First-principles data

Calculations on cubic scandium nitride(001) (d_slab = 13.4 Å) with DFT (r2SCAN) yield an electron affinity of 3.33 eV.
With DFT-PBE, we obtain for monoclinic NbHfO4(001) [P21/c, no. 14] (d_slab = 5.3 Å) a density of states within about 0.2 eV of the Fermi level of 0.434 states/eV per atom.